Simulation summary

Calculations on the Zr₂NiAs(012) surface (P2₁/m, monoclinic) (no spin) with r2SCAN+rVV10 yield a work function of 3.78 eV. Calculations on the Sc₄TiNi₅(105) surface (P4/mmm, tetragonal) (no spin) with DFT (r2SCAN) yield a work function of 3.63 eV. With DFT (r2SCAN), we obtain for the (0001) surface of ScMn6Ge6 (P6/mmm) a work function of 5.02 eV. Calculations on the Hg₃AsF₆(10-11) surface (P-31m, trigonal) with r2SCAN+rVV10 yield a work function of 5.64 eV. Calculations on the Nb₆MoRu(114) surface (I4/mmm, tetragonal) with r2SCAN+rVV10 yield a work function of 4.54 eV. With DFT (r2SCAN), we obtain for the (100) surface of ZrPtGe (Pnma) a work function of 3.01 eV. With DFT (r2SCAN), we obtain for the Co₂CuGe₂(101) surface (Pnma, orthorhombic) a work function of 4.67 eV. Calculations on the Zr₂CuSi₂(20-1) surface (C2/m, monoclinic) with DFT (r2SCAN) yield a work function of 3.23 eV. With DFT (r2SCAN), we obtain for the MgAg₂Au₃(100) surface (Cmmm, orthorhombic) a work function of 4.41 eV. With DFT (r2SCAN), we obtain for the (010) surface of SrAgIn4 (Cmcm) a work function of 4.02 eV. Calculations on the TaNb₁₂In₃(111) surface (Fm-3, cubic) with DFT (r2SCAN) yield a work function of 3.91 eV. With DFT (r2SCAN), we obtain for the (10-1) surface of LiZn3Ga (P21/m) a work function of 3.83 eV.